compound & symmetry & system & functional & remark & result \\
\hline
EuPd$_5$ & P6/mmm & on the lattice of EuNi5 & PBEsol & doubtful: the average over energy may be far from the value at the Fermi level itself, and can even change the other way & DOS within ~0.2 eV of E$_F$ 1.774 states/eV per atom \\
La2Li3AlGa4 & P-4m2 & - & r2SCAN & - & volume 20.2 Å3/atom \\
In$_3$B$_2$NAs$_4$ & Imm2 & - & HSE06 & - & computed energy band gap 0.00 eV \\
HfNi4Li & F-43m & - & HSE06 & - & computed energy band gap 0.00 eV \\
Ba$_2$Ag$_4$CuGe$_3$ & P$\bar{4}$m2 & +0.5% biaxial strain in the (001) plane & r2SCAN & doubtful & DOS within ~0.2 eV of E$_F$ 0.400 states/eV per atom \\
HfTiMoPd & P4mm & +2.4% biaxial strain in the (001) plane & SCAN & - & computed energy band gap 0.00 eV \\
Zr$_2$Pt$_2$GaBi & I$\bar{4}$2d & - & PET-OMAD-S (machine-learned potential) & - & formation enthalpy -0.87 eV atom⁻¹ \\
Ge$_3$Si$_4$C$_3$ & R3m & - & r2SCAN & doubtful & DOS within ~0.2 eV of E$_F$ 0.124 states/eV per atom \\